DFT-r2SCAN run on Cl on O's site in amorphous In-Zn oxide (In:Zn = 1:2), charge +1, as a chloride ion, with Cl bonded to Zn at 2.33 Å, Zn at 2.51 Å, In at 2.70 Å (remark: a learned potential made the glass) finished: largest harmonic vibrational wavenumber with only the defect atoms free to move = 266 cm⁻¹, Bader partial charge on that chlorine = -0.68 e
PBEsol + Boltzmann transport with a constant relaxation time run on CaPdCd (Pnma), r2SCAN structure, axes b < a < c (remark: the same calculation in r2SCAN missed its lab check on Hall coefficients for a constant mean free path; a component's sign depends on the scattering that is assumed) finished: normal Hall coefficient at 295 K (low field along a, negative for n-type conduction) = -0.033 ×10⁻¹⁰ m³/C, initial slope dρ_H/dB of the ordinary Hall resistivity for B ∥ b at 295 K (negative if electron-like) = -1.14 ×10⁻¹⁰ m³/C, 295 K low-field ordinary Hall coefficient (B along c, electrons negative, holes positive) = -1.01 ×10⁻¹⁰ m³/C, direction-averaged ordinary low-field Hall coefficient R_H at 295 K (negative for electrons) = -0.727 ×10⁻¹⁰ m³/C
r2SCAN on r2SCAN+rVV10 geometries run on Ru(0001), with a quarter layer of O in hcp hollows (2×2), surface Ru atom (bonded to 9 Ru, and to C and Al of the adsorbate; 1.1 Å below the adsorbate-free surface's top heavy atom) beside intact adsorbed AlMe3, coverage 0.99 per nm² (remark: partly dissociated, with a bond stretched by over 18%; at best metastable, as a reacted form is lower) finished: Ru Bader charge (ground state) = -0.12 e, q_Bader(Ru) with the core hole (hole charge included) = -0.38 e
DFT-r2SCAN run on amorphous 2:1:3 indium-gallium-zinc oxide, Zn atom (with a share of the trapped electrons; neighbours O at 1.94 and 2.10 Å; nearest metal Zn at 2.59 Å; 2.65 Å from the defect) at interstitial H (charge -1; as a hydroxyl; nearest metals Zn at 2.5 Å, Zn at 2.6 Å, In at 2.7 Å, In at 2.9 Å and Zn at 2.9 Å) (remark: not checked against measurements; a learned potential made the glass; it may ionize in a larger cell; metals trap two of the electrons, and in HSE06 such forms are almost never as stable as charge +1; without the cell's charged background, about 0.2 eV higher per unit of positive charge; with the core hole its sign may differ) finished: initial-state Zn 1s core-level shift (CLS) from the mean Zn binding energy in the defect-free film = 1.05 eV, defect-induced initial-state shift in the Zn 1s binding energy of the same atom = -0.19 eV
r2SCAN on PBEsol geometries run on W (#229), Mo solute substituting for W at the screw dislocation with Burgers vector 1/2⟨111⟩, Burgers vector 1/2⟨111⟩, line along ⟨111⟩, one defect per 8.2 Å of line (remark: this method missed its lab check) finished: defect–dislocation binding energy, positive for attraction = 0.05 eV
DFT-r2SCAN run on molybdenum replacing ruthenium at a Σ5 (310)[001] symmetrical tilt boundary in CsCl-structured RuAl, 1.18 solute atoms per nm² (remark: not checked against measurements) finished: most-stable-site segregation energy, bulk RuAl same-site reference, negative when bound = -1.17 eV
CCSD(T)//ωB97X-D3(BJ) run on reaction Ge(CF3)(g) + e⁻ → Ge⁻(g) + CF3(g) (remark: not checked against measurements) finished: reaction threshold energy from thermochemistry at 0 K = 1.28 eV
r2SCAN-D4//ωB97X-D3(BJ) run on the gas-phase dissociative electron attachment e⁻ + HfO(OH)2 → Hf(OH)2 + O⁻ (remark: not checked against measurements) finished: reaction threshold energy from thermochemistry at 0 K = 5.93 eV
PBE0-D3(BJ) on r2SCAN+rVV10 geometries run on amorphous-phase SiO2, reaction Si-O + HBr → Si-Br + H-O of one molecule with one Si-O bond, at one 1.61 Å bond picked as typical, with the attacked Si bonded to 4 O, and the leaving O to 2 Si at an angle of 158° to the bond (remark: a learned potential made the glass) finished: theoretical band gap E_g at Γ of the pristine host (no molecule present) = 8.24 eV, theoretical supercell band gap at Γ with the unreacted molecule nearby = 6.94 eV, theoretical zone-centre energy gap of the cell at the reaction's saddle point = 6.62 eV, theoretical HOMO–LUMO gap of the product cell at Γ = 7.41 eV
DFT-HSE06 run on ZnInGaO4 (R3m), Au on In's site finished: r_min(Au–O), charge state q = -1 = 2.20 angstrom, Au off-site displacement, q = -1 = 0.05 angstrom
ωB97M-V//PBE0-D3(BJ) run on gas-phase reaction Mo(NMe2)4 + NH3 → Mo(NH2)(NMe2)3 + HNMe2 (remark: not checked against measurements) finished: ΔH_298K for the reaction = 19.6 kJ mol⁻¹, reaction Gibbs free energy at 298 K and 1 bar = 9 kJ mol⁻¹, reaction Gibbs free energy at 500 K and 1 bar = 0.0 kJ mol⁻¹, reaction Gibbs free energy at 700 K and 1 bar = -8 kJ mol⁻¹
transition-state theory on ωB97M-V//r2SCAN+rVV10 run on amorphous Al2O3 film surface with an areal OH density of 7.2/nm², MoO2Cl2 adsorbed on a full inhibitor layer of butylamine (bound by BuNH2 + OH* → C4H10N* + H2O; 3.6 per nm²), less one molecule per cell,, 1.11 nm² cell (remark: not checked against measurements; one patch of a glass that a learned potential made; the slab has a lower form; with estimated vibrations) finished: Arrhenius activation energy E_a,des for desorption of the intact molecule, T = 400 °C = 1.31 eV, log10 of the rate coefficient for molecular desorption in s⁻¹ at 250 °C = 5.3, log10 of the rate coefficient for molecular desorption in s⁻¹ at 400 °C = 8.1, log10 of the rate coefficient for molecular desorption in s⁻¹ at 550 °C = 9.9
PBE0-D3(BJ)//ωB97X-D3(BJ) run on cleavage of the Co(CO)2(NO)–N2 bond in gas-phase Co(CO)2(NO)(N2) (remark: not checked against measurements) finished: bond dissociation energy D_0 = 0.57 eV
DFT-r2SCAN run on wurtzite-structure AlN with 33.3% of its cation sites occupied by Lu, (0001) film at +2% biaxial strain, one quasi-random Al32Lu16N48 cell (remark: the same calculation in HSE06 missed its lab check) finished: theoretical band-gap energy (counting any defect levels) = 3.4 eV
scalar-relativistic LDA run on isolated neutral C–Rh diatomic system, lowest electronic state found, relative to the separate atoms (remark: not checked against measurements) finished: interatomic potential at 0.45 Å = 746.0 eV, interatomic potential at 0.5 Å = 553.0 eV, interatomic potential at 0.6 Å = 312.9 eV, interatomic potential at 0.7 Å = 172.6 eV, interatomic potential at 0.8 Å = 92.04 eV, interatomic potential at 0.9 Å = 47.32 eV
r2SCAN+rVV10//rev-vdW-DF2 run on dissociation of adsorbed cyclo[CH2CH2CH2CH2CHCH] into cyclo[CH2CH2CH2CHCHCH]* and H* on Mo(321) (remark: not checked against measurements) finished: ΔE_rxn (species adsorbed separately) = -0.84 eV